Computed values

Task: estimate the transition-state theory on rev-vdW-DF2//r²SCAN+rVV10 result for the reaction [C2H3O2]* + Ru(acac)2(CO)2 → [C2H3O2]Ru(acac)2(CO)* + CO (Ru(acac)2(CO)2 = bis(acetylacetonato)dicarbonylruthenium) at a full inhibitor layer of acetic acid (bound by AcOH + OH* → C2H3O2* + H2O; 3.4 per nm²) on amorphous SiO2 surface with an OH density of 4.1 nm⁻² (1.45 nm² cell, gas at 10 Pa) (remark: not checked against measurements; an unconfirmed saddle; crowded by its periodic images; one patch of a glass that a learned potential made; the separated products may be too high; the slab has a lower form; with estimated vibrations).
Answer: log10 of the net rate per site in s⁻¹, ignoring competing reactions (150 °C) -21.4, log10 of the net rate per site in s⁻¹, ignoring competing reactions (250 °C) -18.1 and log10 of the net rate per site in s⁻¹, ignoring competing reactions (350 °C) -15.8